Calculated properties

## TiP2S6 (space group Fdd2)
r²SCANh results
theoretical direct band gap: 2.32 eV
crystallographic density Dx: 2.13 g/cm³
energy above the convex hull of competing phases: -46 meV/atom

## Co2O(PO4) (space group C2/c)
HSE06 results
theoretical direct band gap: 2.36 eV
crystallographic density Dx: 4.40 g/cm³

## (C2N2)(Cl2) (space group R-3m)
HSE06+D3 results
theoretical direct band gap: 4.75 eV
crystallographic density Dx: 1.67 g/cm³
energy above the convex hull of competing phases: 588 meV/atom

## Fe3TcO8 (space group C2)
HSE06 results
theoretical direct band gap: 1.42 eV

## Nb4O5 (space group P42/nmc)
HSE06 results
theoretical direct band gap: 0.90 eV

## Bi2MnFeO6 (space group P1)
HSE06 results
theoretical direct band gap: 2.30 eV

## Al2WO6 (space group P-31m)
HSE06 results
theoretical direct band gap: 4.27 eV
theoretical Eg^SOC: 3.71 eV

## Nb9VO25 (space group I-4)
HSE06 results
theoretical direct band gap: 3.73 eV